DFT results

tetragonal CdP2, point defect Ag_i by the study of a defect (r²SCAN, against HSE06's band edges) -> defect's formation energy in mid-gap, under the growth that favours it 1.42 eV, interstitial's formation energy in mid-gap, from its element 1.42 eV
NaCuTe in #129 by the RPA on formation and cohesion (on r²SCAN's orbitals) -> formation energy by the RPA -0.66 eV per atom, cohesive energy by the RPA 2.82 eV per atom
MnGe in #198, (110) surface plane by r²SCAN -> adsorption energy of O by r2SCAN -0.32 eV, adsorption energy of N by r2SCAN -0.51 eV, adsorption energy of N less that of O by r2SCAN -0.192 eV
LaIn5 in #65 by r²SCAN+rVV10 -> density 7.53 g/cm³, energy above competing phases 42 meV/atom, cohesive energy 3.28 eV/atom, states at Fermi level 0.36 per eV per atom
Ni8CoRh15O32 in #2 by HSE06 -> density 7.10 g/cm³, energy above competing phases 7 meV/atom
Ga15Mo8SbO48 in #42, (100) surface plane by r²SCAN -> surface energy 0.71 J/m²
SrSnO2 in Pmmn by DD-r²SCANH with spin-orbit coupling -> calculated band gap 2.36 eV
SrPdIn4 in #63, point defect V_In^{0}, In-rich conditions by r²SCAN -> formation energy 1.06 eV
Li4Ca2MgSi2N6 in #12 by HSE06 -> calculated band gap 4.60 eV
Sr2Pt2Cd in #71, (112) surface plane by r²SCAN -> surface energy 0.70 J/m²
ZnIn2GeN4 in I-42m, Ca on In's site by the study of a defect (r²SCAN, against HSE06's band edges, with one trapped carrier's self-interaction removed) -> defect's formation energy in mid-gap, under the growth that favours it 2.68 eV
Y6MgSi2S14 in #143 by an optimally tuned hybrid (PBE-based) -> tuned share of exact exchange at short range 28.3 %, spread of the Wannier function that it's tuned on 2.49 Å²